First-principles data

When a substrate-free Hf0.5Zr0.5O2 film 8 cation layers thick, cut parallel to the (001) plane of the tetragonal P42/nmc crystal (indexed using lattice parameters 3.6, 3.6 and 5.2 Å, alternating planes of hafnium and zirconium, uptake of 2 H2O per 26 Å² cell on each face) is calculated with r2SCAN+rVV10 (remark: not checked against measurements; it may have no barrier to the lower form; sensitive to the arrangement of H; only metastable), the average cation Bader charge in cation layer 1 (counted from the surface with the higher vacuum level) is 2.70 e, the average cation Bader charge in cation layer 2 (counted from the surface with the higher vacuum level) is 2.67 e, the average cation Bader charge in cation layer 3 (counted from the surface with the higher vacuum level) is 2.69 e, the average cation Bader charge in cation layer 4 (counted from the surface with the higher vacuum level) is 2.68 e, the average cation Bader charge in cation layer 5 (counted from the surface with the higher vacuum level) is 2.68 e and the average cation Bader charge in cation layer 6 (counted from the surface with the higher vacuum level) is 2.68 e.